{"formula": "Mg3SeTe2", "sg": "Imm2, No. 44", "case": "biaxially strained by +2.25% in the (010) plane, cell otherwise fixed", "xc": "CHGNet 0.3.0 (machine-learned potential)", "remark": "without LO-TO splitting", "highest zone-center phonon frequency [cm-1]": 237}
{"formula": "MoSeTe", "sg": "P-6m2, No. 187", "case": "-1% biaxial strain parallel to (0001)", "xc": "LDA", "remark": "without LO-TO splitting", "highest zone-center phonon frequency [cm-1]": 341}
{"formula": "fluorite-type CoSi2", "case": "-1.5% biaxial strain parallel to (111)", "xc": "PBEsol", "remark": "without LO-TO splitting", "highest zone-center phonon frequency [cm-1]": 362}
{"formula": "BiSb3Se3Te3", "sg": "R3m", "xc": "SevenNet-0+D3(BJ) (machine-learned potential)", "remark": "without LO-TO splitting", "highest zone-center phonon frequency [cm-1]": 171}